the surface step Rh(COD)* → Rh* + COD* on Rh(100) (cod: 1,5-cyclooctadiene) was studied in RPBE//rev-vdW-DF2 (remark: the path may rise further; only an estimate, as no saddle converged), where its reaction barrier measured from the adsorbed reactant equals 1.83 eV.

Within optB88-vdW//rev-vdW-DF2, Si3H8* → SiH3SiH2* + SiH3* on NbSi2(10-12) with Si termination and a CH3 precoverage of 7.8 per nm² (1.53 nm² cell) (remark: the same calculation in rev-vdW-DF2 missed its lab check on clean surfaces' barriers; the surface itself rearranges; it may split as it lands; the saddle has no imaginary mode on a rigid slab; the layer rearranges into a higher form than its reference, and a lower one may exist; may include a further rebuilding of the surface; further bonds break past the saddle) is found to have a reaction barrier measured from the adsorbed reactant of 1.40 eV.

Within r²SCAN+rVV10//rev-vdW-DF2, the reaction Ir(C2H4)2(acac)* → Ir(C2H4)(acac)* + C2H4* on Ir(111) precovered with 23.0 B per nm² (1.61 nm² cell, acac: acetylacetonate) (remark: the same calculation in rev-vdW-DF2 missed its lab check on clean surfaces' barriers; the layer has a lower arrangement that the search missed; the search may have missed a lower arrangement of the layer; DFT didn't follow the whole path) is found to have a reaction barrier measured from the adsorbed reactant of 1.11 eV and a TS energy vs. gas-phase reactant of -1.83 eV.

Within r²SCAN+rVV10//rev-vdW-DF2, HCOOH* dissociation to HCOO* + H* on O/Ru(0001) with 9.8 O atoms/nm² (1.02 nm² cell) (remark: the same calculation in rev-vdW-DF2 missed its lab check on clean surfaces' barriers) is found to have a reaction barrier measured from the adsorbed reactant of 0.83 eV, a reverse E_a relative to isolated adsorbed products of 1.21 eV and a ΔE_a,app (covered − clean), with gas-phase reference states of 0.32 eV.

Within optB88-vdW//rev-vdW-DF2, the reaction Co(acac)3* → Co(acac)2* + acac* on Si-terminated CoSi2(111) precovered with 5.4 Cl per nm² (1.49 nm² cell, acac: acetylacetonate) (remark: the same calculation in rev-vdW-DF2 missed its lab check on clean surfaces' barriers; the barrier may be far too high, as the path may not begin at the reactant's lowest pose; a lower path may have been missed; DFT didn't follow the whole path) is found to have a reaction barrier measured from the adsorbed reactant of 0.77 eV and a TS energy vs. gas-phase reactant of -0.66 eV.

Within optB88-vdW//rev-vdW-DF2, the reaction Al(dmap)(CH3)* → Al(CH3)* + dmap* on Al-terminated NiAl(100) (dmap: 1-dimethylamino-2-propoxide) (remark: the same calculation in rev-vdW-DF2 missed its lab check; the barrier may be far too high, as the path may not begin at the reactant's lowest pose; DFT didn't follow the whole path) is found to have a reaction barrier measured from the adsorbed reactant of 0.53 eV.

Within r²SCAN+rVV10//rev-vdW-DF2, the dissociation of adsorbed N2H4 into adsorbed NH2NH and H on Mo(321) with 1.2 preadsorbed ethylbenzene molecules per nm² (1.67 nm² cell, PhEt: ethylbenzene) (remark: the same calculation in rev-vdW-DF2 missed its lab check on clean surfaces' barriers) is found to have a reaction barrier measured from the adsorbed reactant of 0.53 eV and a reverse E_a relative to isolated adsorbed products of 1.92 eV.

Within optB88-vdW//rev-vdW-DF2, the surface reaction SiH3Cl* → SiH3* + Cl* on the silicon-terminated (111) face of C54-phase TiSi2 at an initial CH3CH(CH3)O coverage of 4.4 per nm² (1.36 nm² cell) (remark: the same calculation in rev-vdW-DF2 missed its lab check on clean surfaces' barriers; the surface itself rearranges; the layer rearranges into a lower form than its reference; an adsorbed state may be short-lived; the layer has a lower arrangement that the search missed; the saddle has no imaginary mode on a rigid slab; counts from the reactant's rearranged layer; the top may be too high, as its layer is in a higher form than the reactant's; the search may have missed a lower arrangement of the layer; further bonds break past the saddle) is found to have a reaction barrier measured from the adsorbed reactant of 0.97 eV.